Computed values

LDA predicts that WTi₂O₆ (space group #162) has a net spin moment of 0.04 μB per atom.

r²SCAN gives MnPd (space group #123) (remark: not the ground state; doubtful: it relaxed to a cell whose proportions differ from the given one's by over 8%) a net spin moment of 2.29 μB per atom.